{"compound": "Sr2HfIrO6", "space_group": "C2/m, no. 12", "method": "r2SCAN", "volume [Å³/atom]": 12.9}